According to r2SCAN, a random alloy of AgIn0.25Bi0.75Se2 [R-3m] has an E_f of -0.4 eV per atom.
According to r2SCAN, CoO₆Sr₂Ta [Fm3̄m] has an E_f of -2.8 eV per atom.
According to r2SCAN+rVV10, NaGeAsS4 [Cmcm] has an E_f of -0.5 eV per atom.
According to r2SCAN, a randomly mixed alloy of Te₀.₇₅Se₀.₂₅O₃ [R3̄c] has an E_f of -0.7 eV per atom.